* ScPb2TaO6 [Pmm2]: LDA (remark: doubtful: it includes the strain energy of another functional's geometry) ΔHf -2.66 eV per atom
* hexagonal VMoN2 [P-6m2, no. 187]: PBEsol a-axis lattice constant 2.780 Å, unit cell dimension c 10.91 Å, density 7.954 g/cc, mean distance to the closest neighbouring atom 2.088 Å, shortest bond length from N to its first coordination sphere 2.049 Å, maximum first-shell N–neighbour separation r_max 2.163 Å